DFT results

tungsten disilicide (WSi2) in I4/mmm, Ag diffusing interstitially; optB86b-vdW on r2SCAN geometries (remark: not checked against measurements; may not be converged with the cell's size); solution energy at the highest saddle point, relative to bulk Ag: 9.38 eV
titanium diboride (TiB2) in P6/mmm, Ni diffusing interstitially; optB86b-vdW on r2SCAN geometries (remark: not checked against measurements; may not be converged with the cell's size); solution energy at the highest saddle point, relative to bulk Ni: 7.22 eV